Computed values

| Formula | Symmetry | Functional | WF [eV] |
|---|---|---|---|
| Sn3Se4(010) surface | Cmmm | r2SCAN+rVV10 | 4.4 |